According to BEEF-vdW, hafnium-site zirconium in Mo$_3$Hf$_2$Si (space group P6$_3$/mmc) (dopant: Zr, 8.33%) has a density of states within about 0.4 eV of the Fermi level of 0.721 states/eV per atom.

According to DFT (PBEsol), Nb substituting for V in VMoPtNi (space group Pmmm) (1 in 8) has a density of states within about 0.4 eV of the Fermi level of 0.859 states/eV per atom.

According to HSE06 hybrid DFT, silicon-site cadmium in C54 titanium disilicide (space group Fddd) (dopant: Cd, 3.12%) has a density of states within about 0.4 eV of the Fermi level of 0.308 states/eV per atom.

According to r2SCAN+SOC, Hf substituting for Sc (8-fold site) in Sc4Pt2PdAg (space group R-3m) (1 in 16) has a density of states within about 0.4 eV of the Fermi level of 0.636 states/eV per atom.

At the MS-PBEl level, palladium-site lithium (next to 3 Cd and 6 La) in CdPdLa (space group P31m) (substituted fraction x = 1/9) shows a density of states within about 0.4 eV of the Fermi level of 0.716 states/eV per atom.

According to HSE06 hybrid DFT, aluminum-site lead (site 3 of 5) in Al$_7$Ba$_2$Ge (space group P-4m2) (substituted fraction x = 1/28) has a density of states within about 0.4 eV of the Fermi level of 0.229 states/eV per atom.

According to DFT-LDA, selenium-site chlorine in Y$_2$TeSe (space group R3m) (substituted fraction x = 1/7) has a density of states within about 0.4 eV of the Fermi level of 0.484 states/eV per atom.

At the SOGGA level, a neutral native calcium interstitial in Pt$_3$CoCa$_2$Si$_4$ (space group P-4m2) (30 atoms per supercell) shows a density of states within about 0.4 eV of the Fermi level of 0.456 states/eV per atom, a spin polarisation near the Fermi level of 0.13 % and a largest spin moment on one atom of 0.292 μB.

According to r2SCAN meta-GGA, a neutral bismuth-on-zirconium antisite defect (4-fold site) in Bi$_2$SnZr$_6$ (space group P31m) (27 atoms per supercell) has a density of states within about 0.4 eV of the Fermi level of 0.597 states/eV per atom.

At the DFT (PBEsol) level, nitrogen-site phosphorus (site 2 of 4) in Ga$_5$N$_4$As (space group R3m) (substituted fraction x = 1/16) shows a density of states within about 0.4 eV of the Fermi level of 0.109 states/eV per atom.

At the DFT-LDA level, Sc$_6$Mg$_2$N (space group Fm-3m) shows a density of states within about 0.4 eV of the Fermi level of 1.131 states/eV per atom.

According to r2SCAN meta-GGA, manganese-site cobalt in RhIrMnTa (space group I-4m2) (substituted fraction x = 1/8) (remark: doubtful: it relaxed to a cell whose proportions differ from the given one's by over 8%) has a density of states within about 0.4 eV of the Fermi level of 0.487 states/eV per atom, a spin polarisation near the Fermi level of 0.21 %, a net spin moment of the cell of 1.934 μB and a largest spin moment on one atom of 4.076 μB.

According to HSE06 hybrid DFT, Ni$_2$Si$_3$ (space group P6$_3$/mmc) has a density of states within about 0.4 eV of the Fermi level of 0.227 states/eV per atom.

At the DFT (PBEsol) level, a neutral Sn vacancy (next to 2 Sn) in Sr3AuSn3 (space group P-1) (28-atom cell) shows a density of states within about 0.4 eV of the Fermi level of 0.411 states/eV per atom.

According to MS-PBEl, LaCa$_2$N$_2$ (space group R-3m) has a density of states within about 0.4 eV of the Fermi level of 0.176 states/eV per atom.

At the r2SCAN meta-GGA level, a neutral bismuth-on-copper antisite defect in BiCuBa (space group P-6m2) (24 atoms per supercell) shows a density of states within about 0.4 eV of the Fermi level of 0.273 states/eV per atom.

At the DFT (PBEsol) level, silicon-site germanium in AlNaSi (space group P4/nmm) (substituted fraction x = 1/8) shows a density of states within about 0.4 eV of the Fermi level of 0.157 states/eV per atom.

At the HSE06 hybrid DFT level, palladium-site antimony in MoSi2-type PdTi$_2$ (space group I4/mmm) (substituted fraction x = 1/9) shows a density of states within about 0.4 eV of the Fermi level of 0.500 states/eV per atom.

At the DFT (PBEsol) level, Al$_{13}$Cr$_4$Si$_4$ (space group I-4m2) shows a density of states within about 0.4 eV of the Fermi level of 0.386 states/eV per atom, a spin polarisation near the Fermi level of 2.67 % and a largest spin moment on one atom of 0.280 μB.

At the DFT (PBEsol) level, a neutral missing vanadium atom in Ni$_5$V (space group Cmmm) (36 atoms per supercell) shows a density of states within about 0.4 eV of the Fermi level of 1.283 states/eV per atom.

According to DFT (PBEsol), a neutral native lanthanum interstitial in La$_3$CaTe$_4$ (space group P6$_3$/mmc) (64 atoms per supercell) has a density of states within about 0.4 eV of the Fermi level of 0.632 states/eV per atom.

At the DFT (PBEsol) level, zirconium-site scandium in Zn$_3$Zr (space group Pm-3m) (substituted fraction x = 1/8) shows a density of states within about 0.4 eV of the Fermi level of 0.651 states/eV per atom.

At the TPSS level, niobium-site tungsten in Nb$_2$TaZr (space group P4/mmm) (dopant: W, 25%) shows a density of states within about 0.4 eV of the Fermi level of 1.412 states/eV per atom.

According to HISS, a neutral La vacancy (next to 1 La, 12 Rh and 3 Sr) in SrLa3Rh8 (space group R3m) (36-atom cell) has a density of states within about 0.4 eV of the Fermi level of 0.468 states/eV per atom.

According to vdW-DF3-opt2, CdHgAs4 (space group F222) has a density of states within about 0.4 eV of the Fermi level of 0.142 states/eV per atom.

According to r2SCAN meta-GGA, a neutral Au-on-Ge antisite in La2AuGe (space group P21/m) (32-atom cell) has a density of states within about 0.4 eV of the Fermi level of 0.901 states/eV per atom.

At the EV93 level, a neutral hydrogen interstitial in Sn$_2$AuSb (space group R-3m) (28 atoms per supercell) shows a density of states within about 0.4 eV of the Fermi level of 0.420 states/eV per atom.

At the DFT (PBEsol) level, TaVO$_4$ (space group I4$_1$md) shows a density of states within about 0.4 eV of the Fermi level of 0.355 states/eV per atom, a spin polarisation near the Fermi level of 94.03 % and a largest spin moment on one atom of 1.496 μB.

At the PBEsol+SOC level, germanium-site silicon in PuGe$_3$ (space group Pm-3m) (dopant: Si, 8.33%) (remark: not the ground state) shows a density of states within about 0.4 eV of the Fermi level of 1.227 states/eV per atom, a net spin moment of the cell of 15.88 μB, a largest spin moment on one atom of 4.026 μB and a largest orbital moment on one atom, in size of 1.929 μB.

At the DFT (PBEsol) level, a neutral missing silver atom (next to 3 Ag and 9 Au) in Ag$_4$Au$_7$Pd (space group P-1) (24 atoms per supercell) shows a density of states within about 0.4 eV of the Fermi level of 0.298 states/eV per atom.

According to vdW-DF, Al$_3$IrSc$_4$ (space group Pmmm) has a density of states within about 0.4 eV of the Fermi level of 0.443 states/eV per atom.

According to MGGAC, Mg2HfTiP2N2 (space group P-1) has a density of states within about 0.4 eV of the Fermi level of 0.064 states/eV per atom.